| crystal | symmetry | method | result |
|---|---|---|---|
| orthorhombic CsScInF7 | Pmma, orthorhombic | DFT-r2SCAN | magnetic moment 0.00 μ_B/atom |
| ThSiN | R-3m | DFT-HSE06 | computed lowest direct bandgap 0.94 eV |